DFT results

Ag7Ba3Mg2 (space group R-3m, no. 166) by r²SCAN → mean Bader charge (Ba) 1.13 e, mean Bader charge (Mg) 1.39 e, mean Bader charge (Ag) -0.88 e
K2Be3Se4 (space group P2/c) by r²SCAN → mean Bader charge (K) 0.82 e, mean Bader charge (Be) 1.64 e, mean Bader charge (Se) -1.64 e
Ti3NbIn2C2 (space group P3m1) by r²SCAN → mean Bader charge (Ti) 1.48 e, mean Bader charge (Nb) 1.16 e, mean Bader charge (In) -0.74 e, mean Bader charge (C) -2.06 e
MoNbTa (space group I4mm, no. 107) by r²SCAN → mean Bader charge (Ta) 0.24 e, mean Bader charge (Nb) 0.37 e, mean Bader charge (Mo) -0.61 e
Hf3P4V4 (space group Immm, no. 71) by r²SCAN → mean Bader charge (Hf) 1.50 e, mean Bader charge (V) 0.73 e, mean Bader charge (P) -1.85 e
TaMnRhGa (space group F-43m) by r²SCAN → mean Bader charge (Ta) 1.20 e, mean Bader charge (Mn) -0.15 e, mean Bader charge (Rh) -1.24 e, mean Bader charge (Ga) 0.19 e
Rb2SeTe (space group Pnma, no. 62) by r²SCAN+rVV10 → mean Bader charge (Rb) 0.78 e, mean Bader charge (Te) -0.57 e, mean Bader charge (Se) -0.98 e
Se4Sr3Y (space group Cmmm, no. 65) by r²SCAN+rVV10 → mean Bader charge (Sr) 1.44 e, mean Bader charge (Y) 1.84 e, mean Bader charge (Se) -1.54 e